Simulation summary

| Formula | Space group | Functional | Result |
|---|---|---|---|
| Zn6CuPt5 | Cmmm, No. 65 | r2SCAN | plasma frequency 6.61 eV; rms Fermi velocity 10.2 ×10⁵ m/s; resistivity times mean free path 12.2 ×10⁻¹⁶ Ω m²; lowest plasma frequency 5.80 eV; highest plasma frequency 7.88 eV; resistivity times mean free path along best axis 9.04 ×10⁻¹⁶ Ω m² |
| Ni(NO3)2·2H2O | P2_1/c, No. 14 | r2SCAN+U+rVV10 | electron mass within layers 10 m_e; electron density of states mass 6.0 m_e; effective density of conduction states at 300 K 3.6e+20 per cm³; distance to the next conduction band of its spin 0.00 eV; distance to the conduction bottom of the other spin 0.07 eV; hole mass 3.0 m_e |
| Zn4Ag2Mg3 | C2/m, No. 12 | r2SCAN | interband ε2 (0.5 eV) 50; interband ε2 (0.75 eV) 49; interband ε2 (1 eV) 68; interband ε2 (1.25 eV) 51; interband ε2 (1.5 eV) 36; interband ε2 (2 eV) 26 |
| monoclinic lanthanum cobalt manganite | - | r2SCAN+U | site moments (Co) 2.53 μB; site moments (Mn) 2.76 μB |
| Pd6MgTe | P4/mmm, No. 123 | r2SCAN | permittivity at 633 nm (ε1) -2.4; permittivity at 633 nm (ε2) 28 |
| AlZn2Sr2 | Immm, No. 71 | r2SCAN | mean Bader charge (Sr) 1.25 e; mean Bader charge (Zn) -1.10 e; mean Bader charge (Al) -0.31 e |
| Y2Co | C2/m | r2SCAN | mean Bader basin volume (Y) 22.5 Å³; mean Bader basin volume (Co) 30.0 Å³ |
| PaCuKSe3 | Cmcm, No. 63 | HSE06 | theoretical least direct gap 2.11 eV |
| Sc4PdPt5 | C2/m | r2SCAN | elastic constant (C44) 62.7 GPa; elastic constant (C55) 22.0 GPa; elastic constant (C66) 55.4 GPa; elastic constant (C15) -7.9 GPa; elastic constant (C25) 0.6 GPa; elastic constant (C35) -6.6 GPa |
| Ag3TeSe3Br | R3m, No. 160 | r2SCAN+rVV10 shifted to the HSE06 gap | refractive index at 589 nm (across c) 3.47; refractive index at 589 nm (along c) 2.95 |
| SnRh5Zr2 | Pbam, No. 55 | r2SCAN | states at the Fermi level 0.44 per eV per atom |
| Zn4Ag4Mg | I4/mmm, No. 139 | r2SCAN | elastic constant (C11) 139 GPa; elastic constant (C12) 57.4 GPa; elastic constant (C13) 89.1 GPa; elastic constant (C33) 97.1 GPa; elastic constant (C44) 51.4 GPa; elastic constant (C66) 14.3 GPa |